Computed values

| crystal | space group | system | functional | out-of-plane (c-axis) ρλ product [10⁻¹⁶ Ω m²] |
|---|---|---|---|---|
| Au1 Co1 Sn4 | P4/mmm, no. 123 | - | r2SCAN | 13.77 |
| Al3 Ta2 W1 | R-3m, no. 166 | using the Hf2WAl3 cell parameters | r2SCAN | 14.02 |
| CaPdAuGa2 | I-4m2 | - | r2SCAN | 13.90 |
| PdCuSi2 | P4/mmm | - | r2SCAN | 7.247 |
| Ag1 Rh1 Sr2 | P4/mmm, no. 123 | - | PBEsol | 27.84 |
| SnAgIn | P4/nmm | - | r2SCAN | 24.01 |
| La1 Mg1 Pd2 | P4/mmm, no. 123 | - | r2SCAN | 10.99 |
| Cu3 In1 | P-6m2, no. 187 | - | r2SCAN | 9.008 |
| Ca1 Cu2 Ga1 Ge1 | I4mm, no. 107 | - | r2SCAN | 9.586 |
| Pt1 Sc1 Y1 | P4/nmm, no. 129 | - | PBEsol | 10.80 |
| Cu2 Si1 | P4/nmm, no. 129 | - | r2SCAN | 8.986 |
| Ba1 Ca2 Li1 Sr1 | P4/mmm, no. 123 | - | r2SCAN | 21.18 |